Calculated properties

r²SCAN predicts that a sheet of NbS2 (+2% uniaxial strain in its plane, at right angles to a shortest lattice vector, other dimensions held) has a lowest optical phonon frequency at Γ (imaginary shown as negative) of 181.0 cm^-1.
GGA-PBEsol predicts that NbRh2Zn (No. 139) has a lowest optical phonon frequency at Γ (imaginary shown as negative) of 154.3 cm^-1, a R(589 nm) of 56.59 %, a refractive index at 589 nm of 4.826, an extinction coefficient at 589 nm of 3.245, a refractive index at 193 nm of 1.019 and an extinction coefficient at 193 nm of 2.410.
PET-OMat-S (machine-learned potential) predicts that SrMgAg2Ga2 (No. 164) has a lowest optical phonon frequency at Γ (imaginary shown as negative) of 58.27 cm^-1.
MACE-MPA-0 (machine-learned potential) predicts that Ti4Ag3 (No. 139) has a lowest optical phonon frequency at Γ (imaginary shown as negative) of 61.75 cm^-1.
MACE-MPA-0+D3(BJ) (machine-learned potential) predicts that Ag2CdSiSe4 (No. 31) has a lowest optical phonon frequency at Γ (imaginary shown as negative) of 21.17 cm^-1.
MACE-MPA-0 (machine-learned potential) gives Rb5AuO2Se (P4/mmm) a lowest optical phonon frequency at Γ (imaginary shown as negative) of 36.71 cm^-1.
GFN1-xTB (tight binding) gives SnPb3Se2Te2 (No. 65) a lowest optical phonon frequency at Γ (imaginary shown as negative) of -40.54 cm^-1.
PET-OMat-S (machine-learned potential) gives TaZrCo4Mo2 (No. 115) a lowest optical phonon frequency at Γ (imaginary shown as negative) of 53.92 cm^-1.
PET-OMAD-S (machine-learned potential) gives Li2BeSi (No. 216) a lowest optical phonon frequency at Γ (imaginary shown as negative) of 334.8 cm^-1.
GGA-PBEsol predicts that Ag3In2 (No. 164) has a lowest optical phonon frequency at Γ (imaginary shown as negative) of 56.92 cm^-1.
MACE-MPA-0 (machine-learned potential) predicts that Ni8AuCuSn2 (No. 156) has a lowest optical phonon frequency at Γ (imaginary shown as negative) of 41.34 cm^-1.
HSE06+D3(BJ) gives C17H10FN3O2 (No. 2) (pressurized to 3 GPa) (remark: doubtful: the cell isn't fully relaxed) a lowest optical phonon frequency at Γ (imaginary shown as negative) of 40.41 cm^-1.
GGA-PBEsol gives Ti5Fe3 (No. 65) a lowest optical phonon frequency at Γ (imaginary shown as negative) of 145.8 cm^-1.
MACE-MPA-0 (machine-learned potential) predicts that NaLaZr2O6 (P4/mmm) has a lowest optical phonon frequency at Γ (imaginary shown as negative) of -97.21 cm^-1.
PET-OMat-S (machine-learned potential) gives Sr3Al2In4 (C2/m) a lowest optical phonon frequency at Γ (imaginary shown as negative) of 35.10 cm^-1.
rVV10 predicts that ZrSO (No. 62) has a lowest optical phonon frequency at Γ (imaginary shown as negative) of 69.24 cm^-1.